Task: estimate the DFT-LDA result for a tellurium-on-antimony substitution (Te_Sb) in Cu3SbSe4 (I-42m, tetragonal) (1 in every 4 substituted) (remark: doubtful: it includes the strain energy of another functional's geometry).
Answer: substitution energy 0.9 eV

Q: What does AM05 give for an aluminum-on-iron substitution (Al_Fe) in FeAuZn (P4/nmm, tetragonal) (1 in every 8 substituted) (remark: doubtful: it includes the strain energy of another functional's geometry)?
A: The substitution energy is -0.8 eV.

Task: estimate the DFT (PBEsol) result for P substituting for S (2-fold site) in PdGeS2Se (C2/m) (1 in 12) (remark: doubtful: it includes the strain energy of another functional's geometry).
Answer: substitution energy 1.6 eV

Q: What does DFT (PBEsol) give for a bismuth-on-zinc substitution (Bi_Zn) in Hg3ZnS2Se2 (Cmm2, orthorhombic) (1 in every 4 substituted) (remark: doubtful)?
A: The substitution energy is 1.8 eV.

Q: What does r2SCAN+D3(BJ) give for a carbon-on-nitrogen substitution (C_N) (site 2 of 3) in YWN3 (Pm, monoclinic) (1 in every 21 substituted) (remark: doubtful: it includes the strain energy of another functional's geometry)?
A: The substitution energy is 3.8 eV.

Q: What does DFT (r2SCAN) give for an indium-on-mercury substitution (In_Hg) in AgCuHgGeSe4 (I-4, tetragonal) (1 in every 4 substituted)?
A: The substitution energy is -0.4 eV.

Task: estimate the DFT (r2SCAN) result for a bismuth-on-tin substitution (Bi_Sn) (next to 3 Ge and 1 Si) in Sn2Ge7Si3 (Cm, monoclinic) (1 in every 6 substituted) (remark: doubtful).
Answer: substitution energy 0.9 eV

Q: What does DFT (PBEsol) give for Co substituting for In in chalcopyrite CuInSe2 (I-42d) (1 in 10)?
A: The substitution energy is 1.4 eV.

Q: What does PET-OMAD-S (machine-learned potential) give for a rhenium-on-molybdenum substitution (Re_Mo) in Nb7Mo (I4/mmm, tetragonal) (1 in every 4 substituted)?
A: The substitution energy is -0.5 eV.

Q: What does r2SCAN+SOC give for a palladium-on-gold substitution (Pd_Au) in La6Ir2CoAu (R3, rhombohedral) (1 in every 4 substituted)?
A: The substitution energy is 0.0 eV.

Task: estimate the hybrid DFT (HSE06) result for Nb substituting for Ta in Ta3Cu (Pm-3n) (1 in 24).
Answer: substitution energy -0.1 eV

Q: What does hybrid DFT (HSE06) give for a nitrogen-on-oxygen substitution (N_O) (site 1 of 2) in Sc2CoSnO6 (R3, rhombohedral) (1 in every 24 substituted)?
A: The substitution energy is 4.9 eV.

Task: estimate the rMS-RPBEl result for a lanthanum-on-strontium substitution (La_Sr) in Sr2IrPt3Ge4 (C222, orthorhombic) (1 in every 6 substituted) (remark: doubtful: it includes the strain energy of another functional's geometry).
Answer: substitution energy -1.1 eV

Q: What does SevenNet-l3i5+D3(BJ) (machine-learned potential) give for an aluminum-on-tin substitution (Al_Sn) (next to 6 Se) in Sn2Ge2S3Se5 (P3m1, trigonal) (1 in every 6 substituted)?
A: The substitution energy is -0.9 eV.

Task: estimate the MACE-MPA-0 (machine-learned potential) result for a manganese-on-copper substitution (Mn_Cu) (5-fold site) in Sr2MgCu3As4 (C222, orthorhombic) (1 in every 9 substituted).
Answer: substitution energy 0.0 eV

Task: estimate the PET-OMat-S (machine-learned potential) result for a cadmium-on-magnesium substitution (Cd_Mg) (10-fold site) in Mg5YPt (Cmcm, orthorhombic) (1 in every 30 substituted).
Answer: substitution energy -0.3 eV

Q: What does DFT (PBEsol) give for a chromium-on-iron substitution (Cr_Fe) in edgarite (Nb3FeS6) (1 in every 4 substituted)?
A: The substitution energy is -0.4 eV.

Task: estimate the r2SCAN+SOC result for a copper-on-gold substitution (Cu_Au) in Ba2CaAu (P4/mmm, tetragonal) (1 in every 8 substituted).
Answer: substitution energy 1.8 eV

Task: estimate the DFT (r2SCAN) result for a potassium-on-strontium substitution (K_Sr) in SrRu2BGe2 (P4/mmm, tetragonal) (1 in every 4 substituted).
Answer: substitution energy 1.5 eV

Task: estimate the mBEEF result for an antimony-on-platinum substitution (Sb_Pt) in diplatinum silicide (I4/mmm, tetragonal) (1 in every 16 substituted) (remark: doubtful: it includes the strain energy of another functional's geometry).
Answer: substitution energy 3.8 eV

Q: What does SevenNet-l3i5+D3(BJ) (machine-learned potential) give for an arsenic-on-sulfur substitution (As_S) (site 5 of 7) in HfSn3S7Se (Cm, monoclinic) (1 in every 14 substituted)?
A: The substitution energy is 1.7 eV.

Task: estimate the PET-OMat-S (machine-learned potential) result for a tin-on-arsenic substitution (Sn_As) (site 1 of 4) in In5GaAs4Sb2 (P3m1, trigonal) (1 in every 12 substituted).
Answer: substitution energy 1.0 eV

Task: estimate the hybrid DFT (HSE06) result for a sulfur-on-fluorine substitution (S_F) (site 1 of 2) in Cd4OF6 (P4_2/nmc, tetragonal) (1 in every 24 substituted).
Answer: substitution energy 5.4 eV

Q: What does hybrid DFT (HSE06) give for a gallium-on-indium substitution (Ga_In) (site 2 of 2) in In3AlSb4 (I-42m, tetragonal) (1 in every 12 substituted)?
A: The substitution energy is 0.0 eV.